{"compound": "O vacancy with added H near the interface of orthorhombic HfO₂(100) on amorphous SiO₂", "system": "0.3 Å into the orthorhombic HfO2 from interface 1", "method": "TASK", "remark": "one site in one model; a metastable level in HSE06; the passivant doesn't stay bonded at the defect; includes a wider rearrangement of the stack; its depth differs with its charge; the same calculation in HSE06 missed its lab check", "CTL (0/-1) relative to the o-HfO₂ VBM [eV]": 2.63}
{"compound": "charge-compensated Gd-doped tetragonal ZrO₂ (P42/nmc) with Gd on 12.5% of cation sites and vacancies on 3.12% of O sites", "system": "clamped to the polar phase's (001) plane at +2% biaxial strain, in its own lowest orientation, one quasi-random Zr28Gd4O62 cell", "method": "DFT-r2SCAN", "remark": "not checked against measurements; the tetragonal cell is distorted, and is tetragonal only on average", "mean optical dielectric constant": 4.67}
{"compound": "reduced-density amorphous InGaZnO₄ (ρ = 5.24 g cm⁻³)", "system": "O atom (of a hydroxyl; neighbours Ga at 1.88 Å (which has 4 O), In at 2.18 Å (6 O); H at 0.969 Å; 0.97 Å from the defect) at interstitial H (charge +1; as a hydroxyl; nearest metals Ga at 2.4 Å, In at 2.6 Å, Zn at 2.7 Å, Ga at 2.9 Å and Zn at 3.4 Å)", "method": "LAK on r2SCAN geometries", "remark": "such values missed their lab check; a learned potential made the glass", "¹⁷O quadrupole coupling constant (C_Q) [MHz]": -6.85, "electric field gradient asymmetry parameter": 0.74}
{"compound": "insertion Ga(CH₃)₃(g) + SiHCl(g) → Ga(SiHClCH₃)(CH₃)₂(g)", "method": "ωB97X-D3(BJ)", "Ga–C interatomic distance for the bond that reacts in the first reactant [Å]": 1.97, "BO_Mayer(Ga–C) of the reacting bond in reactant 1": 1.03, "q_Hirshfeld(Ga) in the first reactant [e]": 0.52}
{"compound": "amorphous multicomponent oxide with In, Ga and Zn cations in a mole ratio of 2:1:3", "system": "O atom (bonded to 2 In and 1 Ga; 3.17 Å from the defect) at interstitial H (charge -1; as H on metal; nearest metals In at 1.9 Å, In at 2.0 Å, In at 3.0 Å, Zn at 3.5 Å and Zn at 3.6 Å)", "method": "LAK on r2SCAN geometries", "remark": "such values missed their lab check; a learned potential made the glass; usually not the lowest form at this charge; includes a lasting rearrangement of the glass", "¹⁷O quadrupole coupling constant (C_Q) [MHz]": 4.14}
{"compound": "monoclinic O₂Zr", "system": "C(O) defect, on the O site with 3 Zr neighbours at a mean 2.09 Å, net spin 2 μB at charge +2 and 1 μB at charge +1, in a metastable form at charge +2", "method": "DFT-HSE06", "remark": "one charge is never the lowest (negative U)", "E(2+/+) - E_VBM [eV]": 2.76, "E_CBM - E(2+/+) [eV]": 2.53}
{"compound": "CH₂CH(ads) → C₂H₂(ads) + H(ads) on Al/Cu-terminated η2-CuAl(001) in the b < c < a axis setting", "method": "rev-vdW-DF2", "remark": "this method missed its lab check", "reaction barrier measured from the adsorbed reactant [eV]": 1.02}
{"compound": "amorphous SiBCN with 8% H (modelled as Si28B24N54C8H10)", "system": "reaction B-C + CH3OH → B-OCH3 + H-C of one molecule with one B-C bond, at one 1.6 Å bond picked as typical, with the attacked B bonded to 2 N and 1 C, and the leaving C to 4 B at angles of 108°, 118° and 119° to the bond", "method": "r2SCAN+rVV10", "remark": "barely checked against measurements; the glass is a bond-switching model; this glass's gap and easiest reactions may be those of defects; probably about 0.2 eV too low, to judge by coupled cluster on molecules", "transition-state energy relative to the gas-phase molecule and pristine glass [eV]": 1.34, "activation energy relative to the molecule's lowest-energy state next to the bond [eV]": 2.21}
{"compound": "one C atom replacing Si in the vicinity of the Al₂O₃/4H-SiC(0001) interface", "system": "0.6 Å into the 4H-SiC from interface 2, the C face, (000-1), of 4H-SiC against Al2O3, at a site bonded to 4 C", "method": "TASK", "remark": "one site in one model; includes a wider rearrangement of the stack; not converged with the cell's size; the same calculation in HSE06 missed its lab check", "ε(-1/-2) − E_VBM, 4H-SiC [eV]": 2.70}
{"compound": "Ni(CH2CHCH2)Cp adsorbed on Ni-terminated δ-Ni2Si(100) (axes b < a < c) precovered with 3.8 Cl per nm²", "system": "1.05 nm² cell", "method": "rev-vdW-DF2", "net charge of the adsorbed species by Bader analysis [e]": -0.31, "change in work function due to adsorption [eV]": -1.18, "wavenumber of the stiffest harmonic adsorbate mode [cm^-1]": 3137}
{"compound": "gallium arsenide GaAs", "system": "(As(Ga) + V(Ga)) complex, charge -2, spin 1/2, about Cs symmetry, nucleus: Ga with 4 As at 2.45 to 2.46 Å, 6.11 Å from the atom with the most spin, mean of 2 alike", "method": "DD-PBE0 on HSE06 geometries", "remark": "the isotropic part lacks core polarization", "isotropic hyperfine parameter a(⁶⁹Ga) [MHz]": 60.8, "Ga-69 dipolar hyperfine constant A_dip (A∥ = A_iso + 2A_dip) [MHz]": 1.55}
{"compound": "SiI₃CH₃* → SiI₂CH₃* + I* on the Si-terminated Mo₅Si₃(110) surface", "method": "harmonic transition-state theory on optB88-vdW//rev-vdW-DF2", "remark": "the same calculation in rev-vdW-DF2 missed its lab check on barriers; DFT didn't follow the whole path", "base-10 logarithm of the forward reaction rate constant in s⁻¹ at 200 °C": 11.2, "base-10 logarithm of the forward reaction rate constant in s⁻¹ at 300 °C": 11.5, "base-10 logarithm of the forward reaction rate constant in s⁻¹ at 400 °C": 11.6, "base-10 logarithm of the per-site reverse rate constant in s⁻¹ at 300 °C and unit coverages": -3.2, "common logarithm of the reaction probability per molecule striking the surface from the gas at 300 °C": 0.0}
{"compound": "reaction Ru(CH2CHCH2)2(cod)* + O* → Ru(CH2CHCH2)(CH2CHCH)(cod)* + OH* on Ru(0001) precovered with 7.5 O per nm²", "system": "1.59 nm² cell, cod: 1,5-cyclooctadiene", "method": "harmonic transition-state theory on r2SCAN+rVV10//rev-vdW-DF2", "remark": "the same calculation in rev-vdW-DF2 missed its lab check on clean surfaces' barriers; may be too fast, as any rise to the separated fragments isn't counted", "log10 of the forward reaction rate per site in s⁻¹ at unit coverages and 200 °C": -2.7, "log10 of the forward reaction rate per site in s⁻¹ at unit coverages and 300 °C": -0.1, "log10 of the forward reaction rate per site in s⁻¹ at unit coverages and 400 °C": 1.8}
{"compound": "interfacial diffusion of Mg along the Ti-terminated Al(111)–TiN(111) coincidence boundary", "system": "matched at 13:12 surface cells, rotated by 16.1°, TiN strained by -1.7% and -1.7%", "method": "RPBE", "remark": "the same calculation in r2SCAN missed its lab check; an idealized interface", "energy of the segregated solute minus that at its most stable site in bulk Al [eV]": -0.15}
{"compound": "gallium nitride GaN", "system": "(As(N) + Hᵢ) complex, charge 0, spin 1/2, about Cs symmetry, nucleus: H with 1 N at 1.06 Å and 1 Ga at 1.82 Å, part of the defect, 1.82 Å from the atom with the most spin", "method": "DFT-HSE06", "remark": "this charge is never the stable one", "isotropic ¹H HFCC a_iso [MHz]": -48.6, "¹H dipolar hyperfine coupling T (A∥ = a_iso + 2T) [MHz]": 39.4, "N↑ − N↓ in the atom's Voronoi cell [electrons]": 0.239, "s contribution to the site's PAW-sphere spin magnetisation [electrons]": -0.009, "local p-channel spin population (PAW-sphere projection) [electrons]": 0.029}
{"compound": "bulk GaAs (F-43m) in which Sn substitutes for 6.25% of the As (N_Sn = 1.4×10²¹ cm⁻³)", "system": "periodic array of neutral dopants, at the undoped r2SCAN lattice, no spin-orbit coupling", "method": "HSE06 on r2SCAN geometries", "remark": "not checked against measurements", "L-valley energy relative to the conduction band minimum in the undoped host [eV]": 0.414, "shift of the L-point conduction band valley relative to EC after doping [eV]": -0.047}
{"compound": "HF together with H₃O⁺ cleaving the Si–H bond of SiH₂(SiH₃)–H in water, a silicon cluster model", "system": "3 further explicit waters, etchant at 1 mol/L, its parts already together, direct path with no adduct", "method": "ωB97M-V/SMD//B3LYP-D4", "remark": "this method missed its lab check", "Gibbs energy of activation at 25 °C taken as the largest increase from the reactants or any preceding minimum [kJ/mol]": 99.1, "log₁₀(k_TST/s⁻¹) per bond (25 °C, [preassociated etchant] = 1 M)": -4.6}
{"compound": "amorphous multicomponent oxide with In, Ga and Zn cations in a mole ratio of 1:3:2", "system": "O atom (bonded to 1 In and 2 Ga; 3.92 Å from the defect) (the higher in coupling of 2 such) at interstitial H (charge +1; as a hydroxyl; nearest metals Ga at 2.4 Å, Ga at 2.5 Å, Ga at 2.5 Å, Zn at 2.6 Å and In at 3.1 Å)", "method": "DFT-r2SCAN", "remark": "such values missed their lab check; a learned potential made the glass", "¹⁷O quadrupole coupling constant (C_Q) [MHz]": 6.01, "electric field gradient asymmetry parameter": 0.18}
{"compound": "interstitial Fe near the interface of Si4O5N2 on Si(001)", "system": "0.2 Å into the Si from interface 2, bonded to 1 N + 4 Si at charge +2, bonded to 1 N + 5 Si at charge -1", "method": "HISS", "remark": "one site in one model; includes a wider rearrangement of the stack; not converged with the cell's size", "effective correlation energy U_eff at charge state +1 [eV]": 2.64, "effective correlation energy U_eff at charge state 0 [eV]": 0.91}
{"compound": "pristine β-Si₃N₄(0001)", "system": "Si atom (bonded to 2 H and 2 N, and to N of the surface) of intact adsorbed SiH2(NEt2)2, coverage 0.67 per nm²", "method": "PBEsol ΔSCF on r2SCAN+rVV10 geometries", "remark": "its lab check passed, but had no case like this; the surface is metastable, as it has a lower form; partly dissociated, with a bond stretched by over 18%; at best metastable, as a reacted form is lower", "Si 2p3/2 BE (vs. E_vac of the adsorbate-free surface, one-point calibration to experiment) [eV]": 106.67, "XPS chemical shift of Si 2p3/2 from the substrate component [eV]": -0.06}
{"compound": "[Sr(C₆H₆O₇)(H₂O)₆] in water", "system": "dodecahedral, singlet, ligand bound by 2 carboxyl O, protonated at alcohol O and carboxyl O; ligand, in any protonation state: citrate", "method": "B3LYP-D4/C-PCM with no outer waters", "shortest distance from Sr to a coordinated carboxyl O atom [Å]": 2.521, "longest bond distance between Sr and a carboxyl O of the ligand [Å]": 2.620, "shortest Sr–Ow bond distance [Å]": 2.606, "maximum Sr–O distance to coordinated water [Å]": 2.671}
{"compound": "alpha-cristobalite SiO₂ (101) surface carrying 4.9 × 10¹⁴ single silanols/cm²", "system": "gain peak (mostly the O-H stretch of OH bonded to Hf) in the infrared difference spectrum (after less before, reacting groups only, field normal to the surface, 20 cm-1 line width) of the step Hf-O-H* + InMe3 → Hf-O-InMe2* + CH4 (earlier: HfCl4 binds at O-H and loses Cl as HCl, then H2O replaces the grafted group's Cl with OH, releasing HCl (three times)), 1.6 nm² cell", "method": "r2SCAN+rVV10", "remark": "not checked against measurements; the product may have lower forms", "IR intensity gain per cell, expressed as a single line of equal peak height [km/mol]": 36}
{"compound": "dissociation of adsorbed Al(CH₃)₂F into adsorbed Al(CH₃)F and CH₃ on the Al-terminated Ni₂Al₃(10-11) surface", "method": "rev-vdW-DF2", "remark": "this method puts whole depositions too far uphill", "ΔrE for separately adsorbed species [eV]": -0.22}
{"compound": "reaction of In(NH₂)₂(NH₃)–NHIn(NH₂)₂(NH₃) (model compound for InN) with HF and the H₃O⁺ ion that cleaves the In–N linkage in water", "system": "3 further explicit waters, etchant at 1 mol/L, its parts already together, an alternative to the lowest path found, direct path with no adduct", "method": "LC-ωPBE-D3(BJ)/SMD//B3LYP-D4", "remark": "this method missed its lab check; the metal has fewer neighbors than in many solids, so may react far more easily than its film; the metal may hold too few waters; ωB97M-V's barriers on metals are below measured ones; forms with a further bridge, which can be much lower, were left out", "Gibbs energy of activation at 25 °C taken as the largest increase from the reactants or any preceding minimum [kJ/mol]": 100.4}
{"compound": "Ru₂Al₃ intermetallic", "space_group": "I4/mmm, no. 139", "system": "Mo(Ru) defect", "method": "DFT-r2SCAN", "q_Bader(Mo) [e]": -1.05, "magnetic moment on the Mo atom [μB]": 0, "Ω_rel [Å³]": 5.6, "shortest Mo-Ru interatomic distance [Å]": 2.44, "shortest Mo-Al interatomic distance [Å]": 2.65}
{"compound": "amorphous In-Ga-Zn oxide (In:Ga:Zn = 1:1:2)", "system": "Zn atom (bonded to 4 O at 1.94 to 2.14 Å) (the higher in coupling of 2 such), defect-free, quenched sample 7", "method": "r2SCAN with semicore states", "remark": "such values missed their lab check; a learned potential made the glass", "nuclear quadrupole coupling constant C_Q of ⁶⁷Zn [MHz]": 25.9}
{"compound": "hydroxylated rutile SnO₂(110) with 4.7 terminal OH and 4.7 μ-OH per nm²", "system": "reaction O-In(NMe2)2* + H2O → O-In(NMe2)(OH)* + HNMe2 (co-reactant's ligand exchange; following O-H* + In(NMe2)3 → O-In(NMe2)2* + HNMe2; the grafted In is bonded to one O and one OH of the surface), 1.29 nm² cell", "method": "rev-vdW-DF2//r2SCAN+rVV10", "remark": "r2SCAN+rVV10 missed its lab check on barriers; sensitive to the slab's thickness; the starting fragment isn't quite the equation's", "activation energy from the adsorbed state [eV]": 0.48, "apparent activation energy (TS relative to the separated reactants) [eV]": -0.44, "ΔE‡_rev (adsorbed products) [eV]": 0.55, "energetic span of the reaction path, desorption included (largest rise from any state to a later one) [eV]": 0.76}
{"compound": "iridium (100) substrate carrying an adsorbed layer of atomic fluorine", "system": "1.19 nm² cell", "method": "rev-vdW-DF2", "WF at 0.8 per nm² [eV]": 5.92, "average net Bader charge on each adsorbate at 0.8 nm^-2 [e]": -0.59, "WF at 2.5 per nm² [eV]": 6.09, "average net Bader charge on each adsorbate at 2.5 nm^-2 [e]": -0.57, "WF at 5.0 per nm² [eV]": 6.31, "average net Bader charge on each adsorbate at 5.0 nm^-2 [e]": -0.56}
{"compound": "amorphous gallium zinc oxide with an atomic Ga:Zn ratio of 5:1", "system": "Ga atom (neighbours O at 1.81, 1.82 and 1.87 Å; nearest metal Ga at 2.80 Å; 1.83 Å from the defect) with the most spin in its sphere at an O vacancy with one H 2.5 Å away (charge 0; as H on metal; the missing O was bonded to 2 Ga and 1 Zn; the metals nearest to the vacant site are Ga at 1.7 Å, Ga at 1.8 Å, Zn at 2.4 Å, Ga at 2.9 Å and Ga at 3.1 Å)", "method": "HSE06 on r2SCAN geometries", "remark": "a learned potential made the glass; this form is never the stable one in HSE06", "atomic s spin population ρs in the PAW sphere [electrons]": 0.062, "l = 1 projected spin population in the atom's PAW augmentation sphere [electrons]": 0.107, "net spin of d character in the atom's projector augmented-wave sphere [electrons]": 0.015}
{"compound": "amorphous multicomponent oxide with In, Ga and Zn cations in a mole ratio of 2:3:1", "system": "In atom (bonded to 5 O; 3.02 Å from the defect) at an O vacancy holding two H (charge +2; as one H on metal and a hydroxyl; the missing O was bonded to 2 In and 2 Ga; nearest metals Ga at 1.9 Å, Ga at 2.4 Å, In at 2.5 Å, In at 3.0 Å and In at 3.4 Å)", "method": "HSE06 on r2SCAN geometries", "remark": "such values missed their lab check, which had only other elements; a learned potential made the glass", "C_Q (e²qQ/h) of ¹¹⁵In [MHz]": 324}
{"compound": "hydroxylated hexagonal La2O3(0001), with 10.0 OH per nm²", "system": "etch step *La + *OH + HF(g) → *La-F + H2O(g) (HF turning OH into H2O), 1.20 nm² cell", "method": "r2SCAN+rVV10", "remark": "not checked against measurements; a higher saddle may lie on the way; the saddle covers only a later part of the step; the saddle covers only part of the step; the surface has many forms, and lower ones may exist; the surface is metastable, as it has a lower form", "ΔE‡_rev (adsorbed products → TS) [eV]": 0.12}
{"compound": "indium aluminum phosphide InAl₃P₄", "space_group": "P-43m, no. 215", "system": "N(P) defect, an ordered alloy, with the pure elements as reservoirs", "method": "rev-vdW-DF2 with HSE06 band edges", "remark": "not checked against measurements", "formation energy with the Fermi level at midgap [eV]": 0.00, "most stable charge state with the Fermi level at midgap [e]": 0.00}